Calculated properties

- MnRe2O8 (space group No. 164), +1.5% equibiaxial strain in (0001): PBEsol (remark: not the ground state) max. atomic spin moment m_s 4.674 μB